compound; case; theory; remark; isotropic HFCC of ²⁹Si [MHz]; anisotropic ²⁹Si hyperfine constant b (A∥ = a + 2b) [MHz]
4H-silicon carbide; point defect Tc_Si, 4H polytype, charge 0, spin 1/2, on the quasi-cubic site of Si, about C1 symmetry, nucleus: Si with 4 C at 1.88 to 1.90 Å, 3.02 Å from the atom with the most spin; PBEsol on HSE06 geometries; the isotropic part lacks core polarization; -51.8; -3.56
silicon-I; Ag_Si–Hᵢ pair, charge 0, spin 1, about C3v symmetry, nucleus: Si with 4 Si at 2.33 to 2.36 Å, 2.33 Å from the atom with the most spin, mean of 6 alike; PBEsol on HSE06 geometries; "not fully relaxed; the isotropic part lacks core polarization"; -2.43; -1.59